Calculations on the step HCOOH* → CHOH* + O* on p-cymene-precovered Ru(0001) (0.6 p-cymene/nm²) (1.59 nm² cell, cymene: p-cymene) with r2SCAN+rVV10//rev-vdW-DF2 (remark: the same calculation in rev-vdW-DF2 missed its lab check on clean surfaces' barriers; the clean surface's cell may differ in width) yield a ΔETS relative to the clean surface (gas-phase reference for both) of -0.03 eV. With optB88-vdW//rev-vdW-DF2, we obtain for Mo(acac)3* → Mo(CH3C(O)CC(CH3)O)(acac)2* + H* on Zn-modified Mo(110) (Zn coverage 14.3 nm⁻²) (1.75 nm² cell, acac: acetylacetonate) (remark: the same calculation in rev-vdW-DF2 missed its lab check on clean surfaces' barriers; the clean surface was searched harder than the layer; it binds differently on the clean surface) a ΔETS relative to the clean surface (gas-phase reference for both) of 6.70 eV.